According to HSE06-D3(BJ)//r2SCAN+rVV10, the reaction In(dmae)2* + F* + Hdmae(g) → In(dmae)3* + HF(g) (dmae = 2-dimethylaminoethoxide) at a top In atom (originally bonded to 3 O and 3 F) on surface-fluorinated bixbyite In2O3(111) (F coverage: 3.4 atoms/nm²) (A = 1.78 nm² per surface cell) (remark: not checked against measurements; a state may be metastable; crowded by its periodic images) has an energy change on ligand uptake of 0.05 eV.

According to HSE06 hybrid DFT, near-interface oxygen vacancy in a-La2O3/a-HfO2 (1.3 Å from interface 1 in a-HfO2, coordinated by 3 Hf and 1 La, EF at the a-La2O3 VBM, chemical potential referenced to O2 molecules) (remark: one site in one model; a nearby site is lower; a lower state of another sort isn't counted; includes a wider rearrangement of the stack; not checked against measurements) has a defect formation energy in charge state +1 of 3.01 eV.

At the TASK on r2SCAN geometries level, MgZnO2 (Pmc21) with Zr replacing 6.25% of the Mg atoms, i.e. 1.3×10²¹ Zr atoms per cm³ (ordered alloy, neutral dopants in a periodic supercell, undoped r2SCAN lattice parameters, without SOC) (remark: the same calculation in HSE06 missed its lab check) shows a theoretical bandgap shift upon doping, measured between the host-like band edges of -0.177 eV.

According to PBEsol on HSE06 geometries, Zr on Al's site next to a vacancy of Al in wurtzite AlN in P63mc (charge 0, spin 1, about Cs symmetry, nucleus: Zr with 5 N at 1.95 to 2.57 Å, part of the defect, 4.27 Å from the atom with the most spin) (remark: the isotropic part is numerically unsure by about 3 MHz; the isotropic part lacks core polarization) has a ⁹¹Zr isotropic hyperfine coupling constant of 1.18 MHz.

At the ωB97M-V/SMD//B3LYP-D4 level, H2O2-induced Ge–Ge bond oxidation in a Ge(GeH3)2(OH)-GeH3 cluster modeling elemental Ge under aqueous conditions (3 additional explicit water molecules, 1 M etchant, single-step oxidation) (remark: this method missed its lab check) shows an electronic energy of the transition state relative to the separated reactants (2 Ge-O bonds form, Ge-Ge breaks and O-O breaks) of 96.0 kJ/mol.

At the DFT-LDA level, layered hexagonal (held flat) ZnO with Be on 8.33% of the cation sites (clamped to the wurtzite phase's (0001) plane at +1% biaxial strain, one quasi-random Zn44Be4O48 cell) (remark: the same calculation in HSE06 missed its lab check) shows a theoretical band gap (counting any defect levels) of 1.25 eV.

According to DFT (PBEsol), the band of the scissor of NH2 bonded to Si (4 modes per cell) at the reacting site after the step N-H* + SiMe3(NMe2) → N-SiMe3* + HNMe2 on amorphous Si3N4 surface terminated with 4.3 NH2 and 4.3 NH groups per nm² (A_cell = 1.2 nm²) (remark: not checked against measurements; one small patch, and a learned potential made the glass; the product may have lower forms; rough, from few k-points) has an IR band intensity per simulation cell (sum over both field directions parallel to the surface) of 110 km/mol.

At the LAK with a full core hole on r2SCAN geometries level, an O atom (neighbours Zn at 2.00 Å (which has 4 O), In at 2.05 Å (5 O), In at 2.14 Å (5 O), Zn at 2.18 Å (4 O)) in amorphous InGaZnO4 of low density (5.24 g/cm³) (defect-free, quenched sample 8, 1 eV broadening, energy scale calibrated to ZnO's measured peak) (remark: such values missed their lab check; a learned potential made the glass) shows an O K-edge XANES onset energy at σ = 0.25 Mb of 531.60 eV, a normalized first moment of the O K-edge XAS spectrum over 528–548 eV of 538.29 eV, an O K-edge XANES peak energy (peak 1 of 3) of 534.0 eV, an O K-edge absorption peak energy (2nd of 3 peaks) of 538.4 eV and an O K-edge photoabsorption peak location (no. 3 of 3) of 543.2 eV.

According to r2SCAN+rVV10//rev-vdW-DF2, bond scission in adsorbed NHNH to give 2 NH* on Ir(100) (remark: not checked against measurements) has a reaction energy E_rxn, non-interacting separate adsorbates of -0.63 eV.

According to r2SCAN+rVV10, the reaction Al(PMe3)* + PMe3(g) → Al(PMe3)2* at a top Al atom (originally bonded to 5 F) on α-AlF3 (11-20) (A = 1.39 nm² per surface cell) (remark: not checked against measurements; a state may be metastable) has an energy change on ligand uptake of -0.21 eV.

At the HSE06 hybrid DFT level, P on O's site in beta-Ga2O3 in C2/m (on the 4i site with 3 Ga neighbours at a mean 1.87 Å) (remark: not checked against measurements) shows a most positive stable charge of 7 e.

At the HSE06 hybrid DFT level, niobium at the silicon position in Si2CN4 in Aea2 (remark: this method missed its lab check on levels) shows a no-phonon line energy for electron trapping by the defect in charge state +1 of 3.13 eV, a lattice relaxation energy for electron capture by the +1 charge state of 0.75 eV, a ⟨ħω⟩ (e⁻ capture, initial q = +1) of 120 meV, a classical ΔEb for nonradiative electron capture at charge +1 of 1.89 eV, an emission peak energy for radiative electron capture in charge state +1 of 2.38 eV and an emission FWHM at 300 K for electron capture in charge state +1 of 0.71 eV.

According to r2SCAN meta-GGA, an In atom (with a share of the trapped electrons; neighbours O at 2.08, 2.10, 2.13 and 2.30 Å; nearest metal In at 2.94 Å; 3.59 Å from the defect) at interstitial H (charge -1; as a hydroxyl; nearest metals Zn at 2.3 Å, Zn at 2.4 Å, In at 2.5 Å, Zn at 2.7 Å and Ga at 2.8 Å) in amorphous In-Ga-Zn oxide (In:Ga:Zn = 5:1:3) (remark: not checked against measurements; a learned potential made the glass; the structure isn't a minimum in HSE06; it may ionize in a larger cell; metals trap two of the electrons, and in HSE06 such forms are almost never as stable as charge +1; includes a lasting rearrangement of the glass; without the cell's charged background, about 0.2 eV higher per unit of positive charge; with the core hole its sign may differ) has an initial-state In 1s core-level shift (CLS) from the mean In binding energy in the defect-free film of -0.10 eV and an In 1s binding energy shift in the initial-state approximation, relative to the same atom without the defect of 0.23 eV.

According to DFT-LDA, Ga/F co-doped BaZrO3 perovskite (1 Ga replacing Zr and 1 F replacing O per 8 f.u.) (space group P1, fully optimized lattice, most stable atomic arrangement found) (remark: not checked against measurements; its symmetry isn't settled) has a theoretical band gap of 3.20 eV.

According to rev-vdW-DF2, SiH2Cl2 on N(CH3)2-covered, Si-terminated TaSi2(10-12) (N(CH3)2 coverage 3.9 nm⁻²) (lateral cell area: 1.53 nm²) (remark: an adsorbed state may be short-lived; it may split as it lands) has a Bader net charge Q_ads of -0.01 e, an adsorption-induced work function change of 0.26 eV and a highest adsorbate normal-mode frequency (harmonic approximation) of 2214 1/cm.

At the rev-vdW-DF2 level, the reaction Ru(EtCp)(dmpd)* + O* → Ru(EtCp)* + CH3C(CH2)CHC(CH3)CH2O* on Ru(0001) precovered with 7.5 O per nm² (1.59 nm² cell, dmpd: 2,4-dimethylpentadienyl) (remark: this method missed its lab check on clean surfaces' barriers; the barrier may be too low, as DFT didn't follow the whole path; the path may rise further; only an estimate, as no saddle converged) shows an activation energy relative to the separately adsorbed reactants of 3.13 eV.

At the RPBE level, a Ge dangling bond backed by two Si and one Ge near the interface of SiO2 on relaxed Si0.5Ge0.5(001) (0.9 Å into the Si0.5Ge0.5 from interface 1, total charge 0, reaction: Ge-H + H2O → Ge-OH + H2) (remark: one path at one site in one model; not checked against measurements) shows a forward activation energy of 2.14 eV, a reverse reaction barrier of 0.84 eV and an EFS − EIS of 1.30 eV.

At the PBEsol with a finer k-mesh on r2SCAN+rVV10 geometries level, (0001)-oriented WZ GaN between two shorted SrNbO3(001) electrodes terminated by NbO2 planes (thickness 8 cation planes, cubic perovskite SrNbO3 lattice-matched to the film, single-domain) (remark: the same calculation in HSE06 missed its lab check; an interface reacted; sensitive to the k-mesh; in GaN, electron barriers came out too high and hole barriers too low) shows an n-type SBH (polarization away from the interface) of 0.61 eV, a Φn (P pointing toward the interface) of 0.74 eV, a hole injection barrier at the electrode from which the polarization points away of 1.30 eV and a hole Schottky barrier height with polarization pointing toward the interface of 1.17 eV.

At the DD-PBE0 on HSE06 geometries level, potassium at the gallium position in GaN (charge -1, spin 1/2, about Cs symmetry, nucleus: Ga with 4 N at 1.94 to 1.95 Å, 3.27 Å from the atom with the most spin) shows a ⁶⁹Ga quadrupole coupling constant of 3.54 MHz and a Voronoi atomic spin population ρ of -0.002 electrons.

According to r2SCAN+rVV10, a bilayer of SnSSe (S-Sn-Se from the bottom) on GaSe sliding from AbbA BcA to AbbA CaB stacking (sites labeled bottom to top, uppercase for anions and lowercase for cations, strained to the same lattice parameter) (remark: not checked against measurements) has a unit-cell parameter of 3.744 Å, an equibiaxial strain in the GaSe layer of -0.19 %, an in-plane strain of the SnSSe layer (S-Sn-Se from the bottom), biaxial of 0.21 %, a magnitude of the electrostatic potential drop across a lone SnSSe layer on this lattice of 0.302 V, a change in the electrostatic potential rise from the vacuum below to the vacuum above of 67.7 mV and a half the magnitude of the change in 2D out-of-plane polarization on switching of 0.300 pC/m.

At the RPBE//rev-vdW-DF2 level, the reaction Ti(N(CH3)2)2Cl2* + Si* → Ti(N(CH3)2)2Cl* + SiCl* on Si-terminated C49-TiSi2(021) (axes a < c < b) (remark: this method puts whole depositions too far uphill) shows a reaction energy E_rxn, non-interacting separate adsorbates of -0.39 eV.

According to RPBE//r2SCAN+rVV10, the reaction Co(Me2amd)* + H(Me2amd)(g) → Co(Me2amd)2* + H* (on O) (Me2amd = N,N'-dimethylacetamidinate) at a top Co atom (originally bonded to 5 O) on clean CoO(100) slab (A = 1.42 nm² per surface cell) (remark: not checked against measurements; a state may be metastable; crowded by its periodic images; includes a rearrangement of the surface) has an energy change on ligand uptake of -0.32 eV.

According to r2SCAN+rVV10, wurtzite AlN with Mg on 8.33% of the cation sites and V on 4.17% of the cation sites (stress-free, one quasi-random Al42Mg4V2N48 cell, uniform polarization reversal through the layered hexagonal structure) has a volume per cation site at the transition state of 20.01 Å³, a c/a at the transition state of 1.312 and a theoretical band gap (at the transition state) of 0.62 eV.

At the TASK on r2SCAN+rVV10 geometries level, a ferroelectric o-phase (Pca21) HfO2 (001) layer between two grounded Mo (110) contacts (8 cation planes thick, bcc Mo strained to fit the film, abrupt single-domain model, polarization counted from cubic fluorite, with 1 O added for each outermost cation at its top interface, polarized away from the top interface) (remark: not checked against measurements) shows a Φn(top interface) − Φn(stoichiometric top interface) of 0.51 eV.